Calculated properties

We ran r2SCAN meta-GGA on CsCuSc2S4 [Cmcm] and found that its mean Cs Bader volume is 30.6 Å^3, its mean Cu Bader volume is 12.5 Å^3, its mean Sc Bader volume is 10.8 Å^3 and its mean S Bader volume is 27.6 Å^3. When CsCl-type ZrRh is calculated with r2SCAN meta-GGA, the real part of the dielectric function at 633 nm is -2.2 and the imaginary permittivity ε″ at 633 nm is 9.3. When Sc₂Cu₂Sb [P4/mbm, No. 127] is calculated with r2SCAN meta-GGA, the ε2^inter(3 eV) is 13 and the ε2^inter(5 eV) is 6.7. We ran r²SCAN+rVV10 on C₉H₁₀N₄O₂S [P-1, No. 2] and found that its electron occupation of the 2p subshell per nitrogen atom is 3.6, its band center ε_2p − E_VBM of occupied N states is -4.32 eV, its electron occupation of the 3p subshell per sulfur atom is 3.8 and its band center ε_3p − E_VBM of occupied S states is -2.74 eV. When CsGaNpBr6 [P312] is calculated with r²SCAN+U, the magnitude of the Np spin magnetic moment with spin-orbit coupling is 2.86 μ_B and the total spin magnetic moment with spin-orbit coupling is 2.88 μB per formula unit. We ran r²SCAN+rVV10 on Na2Pb3UTe6 [C2/m] and found that its Na-site Vzz is -0.091 ×10²¹ V/m², its asymmetry parameter η of the Na EFG tensor is 0.54, its modulus of the sodium nuclear quadrupole coupling e²Qq/h is 0.230 MHz and its highest pure quadrupole resonance frequency of sodium is 0.120 MHz. When CsPu₂Cl₆ [C2/m, No. 12] is calculated with r²SCAN+rVV10, the m(Pu) is 5.09 μ_B. When MgVO(AsO₄) [P2₁2₁2₁, No. 19] is calculated with r2SCAN meta-GGA, the shear modulus is 35.5 GPa, the Young's modulus is 89.8 GPa, the ν is 0.27, the crystal density is 3.77 g cm⁻³, the B is 61.3 GPa and the universal anisotropy index (5G_V/GR + KV/KR − 6) is 0.78. We ran r2SCAN meta-GGA on Y₆TeSe₃S₂ [C2/m, No. 12] and found that its visible transmittance T_vis at a film thickness of 10 nm is 64 %, its width of the hyperbolic frequency range is 0.00 eV and its average interband dielectric loss factor ε″ over the 800–2500 nm band is 25. We ran r²SCAN+rVV10 on Rb₂MgHgI₆ [P1, No. 1] and found that its Mg-site Vzz is -1.59 ×10²¹ V/m², its asymmetry parameter η of the Mg EFG tensor is 0.95, its modulus of the magnesium nuclear quadrupole coupling e²Qq/h is 7.65 MHz and its highest pure quadrupole resonance frequency of magnesium is 2.04 MHz. When Ca₂NiRhSi₂ [P-4m2, No. 115] is calculated with r2SCAN meta-GGA, the plasma energy is 3.82 eV, the vF,rms is 4.29 ×10⁵ m/s, the resistivity–mean free path product (ρλ) is 15.4 ×10⁻¹⁶ Ω m², the minimum unscreened plasma frequency is 3.09 eV, the max. plasma freq. is 4.13 eV and the resistivity scaling figure of merit ρλ for the best axis is 12.9 ×10⁻¹⁶ Ω m². We ran r2SCAN meta-GGA on YRhSi₃ [I4mm, No. 107] and found that its real part of the dielectric function at 633 nm is -0.28 and its imaginary permittivity ε″ at 633 nm is 24. When Rh₅PdPt₆ [Immm, No. 71] is calculated with r2SCAN meta-GGA, the second-order elastic constant C11 is 335 GPa, the second-order elastic constant C12 is 181 GPa, the second-order elastic constant C13 is 196 GPa, the second-order elastic constant C22 is 298 GPa, the second-order elastic constant C23 is 179 GPa and the second-order elastic constant C33 is 328 GPa. We ran r²SCAN+rVV10 on AgPS₄ [P-1, No. 2] and found that its second-order elastic constant C45 is -13.2 GPa, its second-order elastic constant C46 is -10.5 GPa and its second-order elastic constant C56 is 8.9 GPa. We ran r²SCAN+rVV10 on CsEuAsS₃ [P2₁/c, No. 14] and found that its formation energy is -1.38 eV per atom. We ran r2SCAN meta-GGA on LaPdZn₂In [Imm2, No. 44] and found that its dNN(Pd–Zn) is 2.52 angstrom, its dNN(Zn–In) is 2.69 angstrom, its Zn–Zn nearest-neighbor distance is 2.69 angstrom and its dNN(La–Pd) is 3.24 angstrom. We ran r2SCAN meta-GGA on Rh2VAl [I4/mmm] and found that its electronic DOS at the Fermi energy is 0.45 per eV per atom. When VOs [Pm-3m, No. 221] is calculated with r²SCAN with spin–orbit coupling, the m_orb(V) for M ∥ a is 0.019 μ_B and the m_orb(Os) for M ∥ a is 0.029 μ_B. When AgZn2 [Cm] is calculated with r2SCAN meta-GGA, the electronic DOS at the Fermi energy is 0.23 per eV per atom. We ran r²SCAN+U on BiMn2O5 [Pbam] and found that its VB1–VB2 splitting in the spin channel of the VBM is 0.09 eV. When Y₂TiAlN [P4/mmm, No. 123] is calculated with r2SCAN meta-GGA, the ε2^inter(0.5 eV) is 25, the ε2^inter(0.75 eV) is 18, the ε2^inter(1 eV) is 17, the ε2^inter(1.25 eV) is 17, the ε2^inter(1.5 eV) is 20 and the ε2^inter(2 eV) is 19. When Li₂YAcTe₄ [P2/m, No. 10] is calculated with r²SCAN+rVV10 shifted to the HSE06 gap, the RI (589 nm, ⊥ bc plane) is 2.95, the refractive index n along [010] at λ = 589 nm is 3.07 and the index of refraction for c-polarized light (589 nm) is 3.09. When HfTi6Sn [Amm2] is calculated with r2SCAN meta-GGA, the mean Hf Bader volume is 22.6 Å^3, the mean Ti Bader volume is 15.9 Å^3 and the mean Sn Bader volume is 29.8 Å^3. When Y₃IrSn₂ [Pnma, No. 62] is calculated with HSE06 hybrid DFT, the calculated energy band gap is 0.00 eV.